First-principles data

crystal; system; theory; remark; ⁶⁷Zn NMR quadrupolar coupling parameter C_Q [MHz]
amorphous InGaZnO4 with a low mass density of 5.53 g cm⁻³; "Zn atom (bonded to 4 O; 3.96 Å from the defect) at an O vacancy (charge +2; the missing O was bonded to 3 Ga and 1 Zn; nearest metals Ga at 2.1 Å, Zn at 2.3 Å, Ga at 2.4 Å, Ga at 2.4 Å and Ga at 3.1 Å)"; HSE06 on r2SCAN geometries; "such values missed their lab check; a learned potential made the glass"; -27.9